Simulation summary

[DD-r2SCANH] monoclinic silver rhodium fluoride AgRhF₄ (P2₁/c, #14), Pd_Rh, 1 of 4 replaced: cell spin magnetic moment = 1 μ_B, max. atomic spin moment ms = 0.830 μ_B
[r2SCAN meta-GGA] tetragonal Tl₂PtCl₅Br (I4mm, #107), neutral Hᵢ, 36 atoms per supercell: cell spin magnetic moment = 1 μ_B, max. atomic spin moment ms = 0.473 μ_B
[DFT (PBEsol)] Na4TlI5 (Immm), Cd substituting for Na (site 1 of 2), 1 in 12: cell spin magnetic moment = 1 μ_B, max. atomic spin moment ms = 0.413 μ_B
[r2SCAN meta-GGA] jimboite (Mn₃B₂O₆), As_O (site 2 of 2), 1 of 24 replaced (remark: not the ground state; doubtful: the cell isn't fully relaxed): cell spin magnetic moment = 59 μ_B, max. atomic spin moment ms = 4.439 μ_B
[HSE06 hybrid DFT] tetragonal cesium potassium palladium hydride CsKPdH₄ (I4̄m2, #119), Ba_Cs, 1 of 4 replaced (remark: doubtful): cell spin magnetic moment = 0.250 μ_B, max. atomic spin moment ms = 0.013 μ_B
[LAK] rhombohedral perovskite LaGaO₃, P_O, 16.7% P-doped: cell spin magnetic moment = 1 μ_B, max. atomic spin moment ms = 0.337 μ_B
[r2SCAN meta-GGA] FrMnBr3 (P63/mmc), S substituting for Br, 1 in 18 (remark: not the ground state): cell spin magnetic moment = 29 μ_B, max. atomic spin moment ms = 4.596 μ_B
[HSE06 hybrid DFT] cubic neodymium palladium sulfide NdPd₃S₄ (Pm3̄n, #223), neutral Hᵢ, 32 atoms per supercell: cell spin magnetic moment = 11.07 μ_B, max. atomic spin moment ms = 2.998 μ_B
[r2SCAN meta-GGA] triclinic copper mercury fluoride CuHgF₅ (P1̄, #2), neutral v_F (next to 2 Cu), 28 atoms per supercell: cell spin magnetic moment = 1 μ_B, max. atomic spin moment ms = 1.075 μ_B
[MGGAC] Hf2SnGeO8 (Pmmm), neutral Ge vacancy, 48-atom cell: cell spin magnetic moment = 3.991 μ_B, max. atomic spin moment ms = 0.712 μ_B
[optPBE-vdW] trigonal Zn₂SiO₄ (P3̄m1, #164), N_O (4-fold site), 6.25% N-doped: cell spin magnetic moment = 0.999 μ_B, max. atomic spin moment ms = 0.374 μ_B
[r2SCAN+rVV10] tetragonal zinc indium aluminum telluride ZnInAlTe₄ (I4̄, #82), Pb_In, 1 of 8 replaced (remark: doubtful: the moment doesn't fit the electron count, so bands are partly filled on this k-mesh): cell spin magnetic moment = 0.750 μ_B, max. atomic spin moment ms = 0.089 μ_B
[DFT-LDA] hcp Ni, Ir_Ni, 1 of 36 replaced (remark: doubtful): cell spin magnetic moment = 22.35 μ_B
[PBEsol+D3(BJ)] monoclinic CdIn₂S₂Se₂ (C2, #5), neutral v_Cd, 35 atoms per supercell: cell spin magnetic moment = 1.993 μ_B, max. atomic spin moment ms = 0.471 μ_B
[r2SCAN+D3(BJ)] triclinic ordered SrHf₀.₇₅Zr₀.₂₅O₃ (P1̄, #2), P_O (site 6 of 6), 1 of 24 replaced: cell spin magnetic moment = 1 μ_B, max. atomic spin moment ms = 0.483 μ_B
[optB86b-vdW] scheelite-type BaWO4 (I41/a), Cd substituting for W, 1 in 8: cell spin magnetic moment = 4 μ_B, max. atomic spin moment ms = 0.691 μ_B
[DFT (PBEsol)] orthorhombic lithium scandium niobium nitride LiSc₂NbN₄ (Fmm2, #42), neutral v_N (next to 2 Li, 2 Nb and 2 Sc), 32 atoms per supercell: cell spin magnetic moment = 0.954 μ_B, max. atomic spin moment ms = 0.036 μ_B
[N12] Sc2CrSbO8 (Cmmm), Hf substituting for Sc, 1 in 8: cell spin magnetic moment = 5.002 μ_B, max. atomic spin moment ms = 1.473 μ_B
[DFT-LDA] cubic K₂LaO₆I (Fm3̄m, #225), N_O, 16.7% N-doped: cell spin magnetic moment = 1 μ_B, max. atomic spin moment ms = 0.842 μ_B
[v2-sregTM] orthorhombic ordered Rb₀.₅Li₀.₅Br (Immm, #71), neutral v_Li, 40 atoms per supercell: cell spin magnetic moment = 1 μ_B, max. atomic spin moment ms = 0.328 μ_B
[r2SCAN meta-GGA] monoclinic manganese zinc oxide MnZn₂O₃ (Cc, #9), neutral Hᵢ, 36 atoms per supercell (remark: doubtful): cell spin magnetic moment = 0.033 μ_B, max. atomic spin moment ms = 4.120 μ_B
[r2SCAN+D3(BJ)] monoclinic indium gallium aluminum arsenide InGaAlAs₃ (C2, #5), neutral Ga_As (next to 2 Al, 1 Ga and 1 In), 36 atoms per supercell (remark: doubtful: the moment doesn't fit the electron count, so bands are partly filled on this k-mesh): cell spin magnetic moment = 0.667 μ_B, max. atomic spin moment ms = 0.097 μ_B
[r2SCAN meta-GGA] tetragonal lithium silver gallium sulfide LiAgGa₂S₄ (I4̄2m, #121), Sn_Ga, 1 of 8 replaced (remark: doubtful): cell spin magnetic moment = 0.090 μ_B, max. atomic spin moment ms = 0.024 μ_B
[DFT (PBEsol)] ZnAl₂O₄ spinel (Fd3̄m, #227), Be_Al, 1 of 8 replaced (remark: doubtful: the moment doesn't fit the electron count, so bands are partly filled on this k-mesh): cell spin magnetic moment = 0.532 μ_B, max. atomic spin moment ms = 0.052 μ_B
[DFT (PBEsol)] CsCuS4 (P212121), Sb substituting for S (next to 1 Cu and 1 S), 1 in 32: cell spin magnetic moment = 1 μ_B, max. atomic spin moment ms = 0.199 μ_B
[r2SCAN meta-GGA] trigonal Mo₃S₅Se (P3m1, #156), Bi_Mo (site 2 of 3), 1 of 12 replaced: cell spin magnetic moment = 0.992 μ_B, max. atomic spin moment ms = 0.235 μ_B
[BEEF-vdW] tetragonal Sr₈Bi₄OF₂ (I4/mmm, #139), Ge_Bi (14-fold site), 1 of 8 replaced (remark: doubtful: the moment doesn't fit the electron count, so bands are partly filled on this k-mesh): cell spin magnetic moment = 0.531 μ_B, max. atomic spin moment ms = 0.083 μ_B
[DFT (PBEsol)] tetragonal Na₂TiGeO₅ (P4/nmm, #129), neutral v_Ti, 36 atoms per supercell: cell spin magnetic moment = 4 μ_B, max. atomic spin moment ms = 1.220 μ_B
[DFT (PBEsol)] rhombohedral ScF₃ (R3̄c, #167), neutral Fᵢ, 32 atoms per supercell: cell spin magnetic moment = 1 μ_B, max. atomic spin moment ms = 0.455 μ_B
[r2SCAN meta-GGA] rhombohedral Te₄O₉ (R3̄, #148), Pt_Te (6-fold site), 1 of 8 replaced: cell spin magnetic moment = 2 μ_B, max. atomic spin moment ms = 0.550 μ_B
[DFT (PBEsol)] SrCaSSe (R3m), neutral Ca vacancy, 28-atom cell (remark: doubtful: the moment doesn't fit the electron count, so bands are partly filled on this k-mesh): cell spin magnetic moment = 1.289 μ_B, max. atomic spin moment ms = 0.193 μ_B
[PBEsol+D3(BJ)] rhombohedral strontium mercury oxide SrHgO₂ (R3̄m, #166), neutral v_Hg, 28 atoms per supercell: cell spin magnetic moment = 2 μ_B, max. atomic spin moment ms = 0.873 μ_B